| Formula | Space group | System | Functional | Result |
|---|---|---|---|---|
| CsNa2BiSe4 | I-42m | - | PET-OMat-S (machine-learned potential) | VRH shear modulus G 6.43 GPa; E_Hill 16.94 GPa; elastic stiffness coefficient c11 32.22 GPa; elastic stiffness coefficient c12 15.18 GPa; elastic stiffness coefficient c13 9.47 GPa; elastic stiffness coefficient c33 16.63 GPa |
| trigonal Hg2MgTe6Zn3 | P3m1, trigonal | -1.2% (10-10) biaxial strain | SevenNet-l3i5 (machine-learned potential) | volume per atom 32 Å³ per atom |
| ZrCu4Zn | F-43m | - | PET-OMat-S (machine-learned potential) | aggregate compressional wave velocity V_P 4.890 km/s; shear sound speed (polycrystalline) 2.532 km/s; Debye temperature from elastic wave velocities 351.0 K |
| tetragonal copper vanadium selenide | I-42m, tetragonal | - | DFT-PBEsol | calculated electronic band gap 0.0 eV |
| NiCdC6N6 | Fm-3m | - | DFT-PBEsol | VRH shear modulus G 11.37 GPa; E_Hill 31.67 GPa; elastic stiffness coefficient c11 93.24 GPa; elastic stiffness coefficient c12 27.23 GPa; elastic stiffness coefficient c44 4.48 GPa |
| orthorhombic ordered Ga0.5Al0.5Bi | Pmm2, orthorhombic | -3% (001) biaxial strain | r²SCANh | calculated smallest valence-to-conduction band gap at the same k-point 0.183 eV |
| trigonal In3Ni6PdSn2 | P-3m1, trigonal | - | DFT-PBEsol | volume per atom 15 Å³ per atom |
| orthorhombic AgCu3V6 | Amm2, orthorhombic | +2% (100) biaxial strain | DFT-PBEsol | volume per atom 13 Å³ per atom |